Calculated properties

La2CoPt3Si4 (space group P-4m2) by r2SCAN → net moment 0.00 μB/atom
Ag3IrCl2F6 (space group C2/m) by r2SCAN → net moment 0.00 μB/atom
CaPtSbO6 (space group P-31c) by r2SCAN → net moment 0.11 μB/atom
Gd2GeI2 (space group P-3m1) by r²SCAN+rVV10 → net moment 0.00 μB/atom
RbPtUTe3 (space group Cmcm) by r²SCAN+rVV10 → net moment 0.00 μB/atom
Sc6TcTl2 (space group P-62m) by r2SCAN → net moment 0.18 μB/atom
CaAgRuF6 (space group P4_2nm) by r2SCAN → net moment 0.11 μB/atom
CsAgYBr6 (space group C2) by r²SCAN+rVV10 → net moment 0.00 μB/atom
K3FeIn2O6 (space group C2/m) by r²SCAN+U → net moment 0.00 μB/atom
V2IrGe (space group P2_1/m) by r2SCAN → net moment 0.00 μB/atom
CrMo2S4 (space group C2/c) by r2SCAN → net moment 0.57 μB/atom
ScTiCu (space group P4/nmm) by r2SCAN → net moment 0.09 μB/atom
Zn2MnPuO6 (space group C2/c) by r²SCAN+U → net moment 0.00 μB/atom
Fe17Ni12 (space group I-43m) by r2SCAN → net moment 1.99 μB/atom
CoNi9Zn2 (space group P4/mmm) by r2SCAN → net moment 0.59 μB/atom
V6CoRh (space group Pm-3) by r2SCAN → net moment 0.00 μB/atom
C8H10N4NiO6S2 (space group P-1) by r²SCAN+rVV10 → net moment 0.06 μB/atom
Cs2CoCrSe4 (space group Fddd) by r²SCAN+rVV10 → net moment 0.00 μB/atom
TlWF6 (space group P-1) by r²SCAN+U → net moment 0.12 μB/atom
ScTi2Pt3 (space group P2/m) by r2SCAN → net moment 0.00 μB/atom
Fr2KYbI6 (space group Fm-3m) by r²SCAN+rVV10 → net moment 0.00 μB/atom
Ba2SbO5 (space group Pnma) by r2SCAN → net moment 0.12 μB/atom
FeNbTe2 (space group Pmna) by r²SCAN+rVV10 → net moment 0.52 μB/atom
Ba2GdRuO6 (space group Fm-3m) by r2SCAN → net moment 0.00 μB/atom